First-principles data

compound	symmetry	system	method	remark	result
InAl3P2Sb2	R3m	(11-20) surface, 4.2 Å film	DFT (PBEsol)	-	electron affinity 3.8 eV
Ag2TcBr6	-	ultrathin sheet	r²SCAN+D3(BJ)	-	work function 6.0 eV
Sr2Cu	I4/mmm	(101) surface, 11.0 Å film	mBEEF	doubtful: it includes the strain energy of another functional's geometry	specific surface energy 0.5 J/m^2
FeSb2O6	P42/mnm	-	r2SCAN meta-GGA	-	lattice parameter a 4.687 Å; unit-cell edge length c 9.415 Å
TiNb4	C2/m	(100) surface, 13.4 Å film	r2SCAN meta-GGA	-	average DOS within approximately ±0.2 eV of the Fermi level 1.271 states/eV per atom
ordered Nb2Te2.5S0.5	Cm, #8	-	DFT (PBEsol)	-	avg. distance from Te to its 4 NNs 2.825 Å; avg. distance from S to its 4 NNs 2.697 Å
ordered Sn0.2Si0.8C	Cm, #8	P substitutional on C (PC) (site 2 of 5), 1 of 15 replaced	SCAN	-	calculated widest gap in the density of states around EF 1.254 eV; calculated energy separation between the highest filled and lowest empty states 0.000 eV
Sr6RhGa2	P31m	neutral Sr vacancy (11-fold site), 27-atom cell, from the pure elements	DFT (PBEsol)	-	energy of formation 1.1 eV
InGa2As2Sb	I-4m2	(100) surface, 4.2 Å film	HSE06 hybrid DFT	-	electron affinity 3.8 eV
MnFe2Ga	Fm-3m, #225	-	DFT (PBEsol)	not the ground state	average DOS within approximately ±0.2 eV of the Fermi level 0.419 states/eV per atom; average Fermi velocity 1.660 10⁵ m/s; spin polarization ratio near the Fermi energy 75.43 %; largest atomic spin magnetic moment 2.321 Bohr magnetons
iridium monoboride (IrB)	Cmcm, #63	(100) face, thickness t = 4.0 Å	HSE06 hybrid DFT	doubtful: it includes the strain energy of another functional's geometry	specific surface energy 2.7 J/m^2
ordered LaAs0.5Sb0.5 (11-20) surface	P63/mmc, #194	thickness t = 11.0 Å	WC	doubtful: it includes the strain energy of another functional's geometry	specific surface energy 1.0 J/m^2